[hybrid DFT (HSE06)] tetragonal TiAu4 (No. 139) (remark: doubtful: it relaxed to a cell whose proportions differ from the given one's by over 8%): density of states within about 0.2 eV of the Fermi level = 0.283 states/eV per atom